Calculated properties

Pm3̄m ZrRu(110) deposited on F4̄3m AlSb(110)
functional: r2SCAN+rVV10 with HSE06 band edges
remark: this method failed a lab check: a barrier's change between two metals on one substrate
electron Schottky barrier: 0.79 eV
hole Schottky barrier: 0.76 eV

a-Ta₀.₆Hf₀.₄O₂.₃/4H-SiC
functional: r2SCAN with hybrid band edges
remark: a learned potential made the glass; this method failed a lab check: barrier for electrons
conduction band discontinuity ΔE_c (positive if higher in Ta₀.₆Hf₀.₄O₂.₃): 0.347 eV

I4̄ Ti₃Ge(110) deposited on P2/c ScNbO₄(010)
functional: r2SCAN+rVV10 with HSE06 band edges
remark: this method failed a lab check: a barrier's change between two metals on one substrate
electron Schottky barrier: 0.81 eV
hole Schottky barrier: 4.33 eV

GdSi₂/β-Ga₂O₃(100) contact
functional: r2SCAN with HSE06 band edges
remark: this method failed its lab check; 4f levels left out
electron Schottky barrier: 0.12 eV
hole Schottky barrier: 4.06 eV

Pm3̄m CuAu₃(110) deposited on F4̄3m GaN(110)
functional: r2SCAN+rVV10 with HSE06 band edges
remark: this method failed a lab check: a barrier's change between two metals on one substrate
electron Schottky barrier: 1.32 eV
hole Schottky barrier: 1.69 eV

1L-α-In₂Se₃ (tetrahedral In down) on an Ir(111) electrode
functional: r2SCAN+rVV10 with HSE06 band edges
remark: this method failed a lab check: a barrier's change between two contacts, against spectra
electron Schottky barrier: 0.624 eV
hole Schottky barrier: 0.913 eV

PdSn on Ge(110)
functional: r2SCAN with HSE06 band edges
remark: this method failed its lab check
electron Schottky barrier: 0.63 eV
hole Schottky barrier: 0.02 eV

Ti₅Sn₃/InP(001) contact
functional: r2SCAN with HSE06 band edges
remark: this method failed its lab check
electron Schottky barrier: 0.37 eV
hole Schottky barrier: 0.96 eV